Calculated properties

[LAK] W5Mo2N7 (P-6m2): density of electronic states g(E) within roughly 0.4 eV on either side of the Fermi level = 0.513 states/eV per atom
[DFT-r2SCAN] Sn2Ge3C7 (P3m1): density of electronic states g(E) within roughly 0.4 eV on either side of the Fermi level = 0.114 states/eV per atom
[DFT-r2SCAN] Mo4AlC3 (P63/mmc), ε_[11-20] = +1.5%, uniaxial: density of electronic states g(E) within roughly 0.4 eV on either side of the Fermi level = 0.602 states/eV per atom, total energy per atom referenced to zero strain = 1.945 meV per atom, uniaxial stress (+ tensile, − compressive) = 3.544 GPa
[DFT-PBEsol] Pt5Ni3Si8 (Pm), pressure: 4.5 GPa: density of electronic states g(E) within roughly 0.4 eV on either side of the Fermi level = 0.279 states/eV per atom
[DFT-r2SCAN] Ti2ZrNbGe2Si6 (C222), under biaxial strain of +1.6% in the (010) plane: density of electronic states g(E) within roughly 0.4 eV on either side of the Fermi level = 0.284 states/eV per atom, mean in-plane stress (negative in compression) = 4.484 GPa
[DFT-PBEsol] HfNiSi4 (P2/c), pressure: 6 GPa: density of electronic states g(E) within roughly 0.4 eV on either side of the Fermi level = 0.329 states/eV per atom
[DFT-PBEsol] CrTiCN (Cm), under biaxial strain of -2.4% in the (001) plane: density of electronic states g(E) within roughly 0.4 eV on either side of the Fermi level = 0.450 states/eV per atom, highest spin magnetic moment among all atomic sites = 1.346 μ_B, total energy per atom referenced to zero strain = 21.10 meV per atom, mean in-plane stress (negative in compression) = -15.61 GPa
[DFT-PBE] Zr4Co7Ge6 (Im-3m), ε_[001] = -3%, uniaxial: density of electronic states g(E) within roughly 0.4 eV on either side of the Fermi level = 0.539 states/eV per atom, total energy per atom referenced to zero strain = 9.474 meV per atom, uniaxial stress (+ tensile, − compressive) = -7.123 GPa
[DFT-PBEsol] MoReSn2Se8 (P3m1): density of electronic states g(E) within roughly 0.4 eV on either side of the Fermi level = 0.415 states/eV per atom
[DFT-PBE] SnSi2 (C2/m): density of electronic states g(E) within roughly 0.4 eV on either side of the Fermi level = 0.150 states/eV per atom
[DFT-r2SCAN] Mn2PBr (Cm), ε_[100] = -1%, uniaxial: density of electronic states g(E) within roughly 0.4 eV on either side of the Fermi level = 0.198 states/eV per atom, highest spin magnetic moment among all atomic sites = 3.971 μ_B
[DFT-PBEsol] NbWV2O8 (Cmm2): density of electronic states g(E) within roughly 0.4 eV on either side of the Fermi level = 0.432 states/eV per atom, spin polarization P close to the Fermi level = 10.36 %, highest spin magnetic moment among all atomic sites = 1.418 μ_B
[r2SCAN+D3(BJ)-ATM] CdTe5 (Pmna), ε_[010] = -0.5%, uniaxial: density of electronic states g(E) within roughly 0.4 eV on either side of the Fermi level = 0.483 states/eV per atom
[GFN1-xTB (tight binding)] TiMo2SnS8 (C2/m), +2.25% axial strain along [100] at fixed cross-section (remark: doubtful: it relaxed to a cell whose proportions differ from the given one's by over 8%): density of electronic states g(E) within roughly 0.4 eV on either side of the Fermi level = 0.696 states/eV per atom, total energy per atom referenced to zero strain = 2.023 meV per atom, uniaxial stress (+ tensile, − compressive) = 1.181 GPa
[rVV10] Ta2Re2SeTe7 (P3m1), at 1.5 GPa: density of electronic states g(E) within roughly 0.4 eV on either side of the Fermi level = 0.750 states/eV per atom
[revPBE] Ta5MoC3N3 (P3m1), ε_[11-20] = +1%, uniaxial: density of electronic states g(E) within roughly 0.4 eV on either side of the Fermi level = 0.355 states/eV per atom